TiNb2N3 in P-6m2, hexagonal, nitrogen-site carbon (next to 6 Nb), site fraction 1/12 | HSE06 | DOS near EF (about ±0.4 eV): 0.386 states/eV per atom
cinnabar-type HgTe, mercury-site bismuth, site fraction 1/12 | PBEsol | calculated HOMO-LUMO energy gap ΔEHL: 0.000 eV
Nb3Al2C in P4_132, cubic, (001) slab, 7.1 Å thick film | HISS | calculated energy gap: 0.00 eV
Li4Cd2Si2SeS5Te2 in P1, triclinic | LDA (remark: doubtful: it includes the strain energy of another functional's geometry) | enthalpy of mixing ΔH_mix from the Cm end members Li2CdSiSe3Te and Li2CdSiS3Te: -1.056 meV/atom
Cu2ZnSnS4 in I-4, Lu substituting for Sn, 1 in 4 | r2SCAN | a-axis length: 5.403 angstrom | length of lattice vector c: 10.93 angstrom | average nearest-neighbor distance at the 4-coordinate dopant site: 2.531 angstrom | per-atom volume change ΔV/V0: 0.633 %
HfZrSe2Te2 in P3m1, trigonal, zirconium-site niobium (site 1 of 2), site fraction 1/6 | rVV10 | DOS near EF (about ±0.4 eV): 0.360 states/eV per atom
FeZn3 in I4/mmm | PBEsol+DMFT | largest persistent d-electron local moment in the paramagnet: 1.217 μ_B | maximum short-time (τ = 0) d-shell moment: 1.920 μ_B | quasiparticle mass enhancement: 3.839
V3Cu in Pm-3n, cubic, neutral vanadium vacancy, 32-atom supercell, V-rich conditions | PET-OMat-S (machine-learned potential) | formation energy: 2.28 eV
K2NaBP2 in C2/m, monoclinic | PBEsol | E_f: -0.36 eV atom⁻¹
MoN in P6_3/mmc, hexagonal, molybdenum-site lutetium (site 1 of 2), site fraction 1/16 | PBEsol | DOS near EF (about ±0.4 eV): 0.402 states/eV per atom
SrNi2ZnF8 in Cmmm, orthorhombic | r2SCAN | E_f: -2.75 eV atom⁻¹
YPt2Al in R-3m, rhombohedral | HSE06 | calculated energy gap: 0.00 eV
Ag3Cu2 in R-3m, rhombohedral, (10-11) slab, 12.0 Å thick film | r2SCAN | DOS near EF (about ±0.2 eV): 0.287 states/eV per atom
Ti2AlN in P6_3/mmc, hexagonal, titanium-site lithium, site fraction 1/16 | HSE06 | DOS near EF (about ±0.4 eV): 0.299 states/eV per atom
Mn2Fe3Co2 in C2/m, monoclinic, (110) slab, 11.4 Å thick film | HSE06 | calculated energy gap: 0.00 eV
CeCoGe3 in I4mm, tetragonal, (100) slab, 8.5 Å thick film | optPBE-vdW | DOS near EF (about ±0.2 eV): 1.489 states/eV per atom | degree of spin polarisation around EF: 20.71 % | largest on-site spin moment: 0.688 μ_B
Mg2Sc6N in Fm-3m, cubic, neutral scandium self-interstitial, supercell of 36 atoms | HSE06 | DOS near EF (about ±0.4 eV): 0.722 states/eV per atom
Co5PdNi6 in Cmmm, orthorhombic, neutral cobalt vacancy (site 2 of 3), 36-atom supercell, referenced to the pure elements | PBEsol | formation energy: 1.72 eV
HfTiMoCo in F-43m, (110) surface, 8.8 Å film | LDA (remark: doubtful: it includes the strain energy of another functional's geometry) | surface formation energy: 2.73 J/m2
ScPdAg in Cmcm, orthorhombic, neutral silver vacancy, 36-atom supercell, referenced to the pure elements | HSE06 (remark: doubtful: it includes the strain energy of another functional's geometry) | formation energy: 0.85 eV
Pd3Te in I-4 | r2SCAN | E_f: -0.25 eV atom⁻¹
Cu3SbTe4 in Fmm2, orthorhombic | r2SCAN | DOS near EF (about ±0.4 eV): 0.352 states/eV per atom
Rb2PdF3Cl in Amm2, orthorhombic, (110) slab, 7.1 Å thick film | r²SCAN+SOC | ionisation energy: 5.01 eV
Bi2Sb2S3Te3 in P2/m, sheet, 1 layer | r²SCAN+D3(BJ) | ionisation energy: 5.20 eV